DFT results

cubic diamond (carbon), molybdenum substitutional, charge +1, spin 1/2, about C2v symmetry, nucleus: C with 3 C at 1.50 to 1.54 Å and 1 Mo at 1.86 Å, 1.86 Å from the atom with the most spin, mean of 2 alike | HSE06 | ¹³C hyperfine A-tensor eigenvalue closest to zero -12.6 MHz | A(¹³C) principal value (second largest in magnitude) -12.8 MHz | largest-magnitude principal value of the ¹³C hyperfine tensor -15.6 MHz | core polarisation term of the ¹³C isotropic HFCC 2.62 MHz
4H-carborundum, sulfur-nitrogen pair (S_C–N_C), 4H polytype, charge 0, spin 1/2, on the hexagonal site of C and the quasi-cubic site of C, about Cs symmetry, nucleus: C with 4 Si at 1.84 to 1.89 Å, 1.84 Å from the atom with the most spin | HSE06 (remark: probably depends on the cell's size; rough, as it's sensitive to the k-mesh) | ¹³C hyperfine A-tensor eigenvalue closest to zero 45.1 MHz | A(¹³C) principal value (second largest in magnitude) 45.6 MHz | largest-magnitude principal value of the ¹³C hyperfine tensor 48.9 MHz | core polarisation term of the ¹³C isotropic HFCC 0.61 MHz